Calculated properties

When the HgMnK2Cl6 (110) surface (P-1) (7.2 Å film) is calculated with GAM (remark: not the ground state), the ionization potential is 6.46 eV.

When Fe8Mn3Si5 (Pm-3m) is calculated with PET-OMat-S (machine-learned potential), the shear modulus (Hill average) is 138.6 GPa, the Young's modulus (Hill average) is 356.0 GPa, the elastic constant C11 is 411.5 GPa, the elastic constant C12 is 207.5 GPa, the elastic constant C44 is 170.1 GPa and the Poisson's ratio (Hill average) is 0.285.

When ordered AlP0.625As0.375 (Cm) is calculated with PBEsol, the bulk modulus is 81 GPa.

When the orthorhombic bismuth iron oxide (001) surface (8.1 Å film) is calculated with HSE06 (remark: not the ground state), the net moment is 0.87 μB per atom.

When the thallium(I) astatide (001) surface (Fm-3m) (10.5 Å film) is calculated with PBEsol+SOC, the ionization potential is 4.51 eV.

When a (11-20)-oriented slab of SnNi (about 14 Å thick) is calculated with PBEsol, the lattice constant a is 5.014 Å, the lattice constant b is 6.804 Å, the mean distance to the nearest neighbour is 2.534 Å and the height between the outermost atoms is 11.73 Å.

When the ZnHg2Te3 (11-20) surface (P3m1) (6.7 Å film) is calculated with HSE06, the theoretical band gap is 1.70 eV.

When the point defect Co(Al) in γ-titanium monoaluminide (P4/mmm) (1 in 16) is calculated with r²SCAN (remark: doubtful: the cells may be in different spin or electronic states, so their differences needn't come from the stated change), the density of states within about 0.4 eV of the Fermi level is 0.698 states/eV per atom.

We ran r2SCAN+rVV10 on the point defect In(i)^0 in InScRb2Br6 (R-3) (30-atom cell, from the pure elements) and found that its defect formation energy is 1.84 eV.

When the GaTi5Sb2 (101) surface (I4/mcm) (9.2 Å film) is calculated with r²SCAN, the density of states within about 0.2 eV of the Fermi level is 1.017 states/eV per atom.

We ran r²SCAN on the Bi2Sr4O (100) surface (I4mm) (5.0 Å film) and found that its theoretical smallest direct gap is 0.736 eV.

When the AlFrGe (100) surface (P4/nmm) (10.8 Å film) is calculated with PBEsol, the theoretical band gap is 0.00 eV.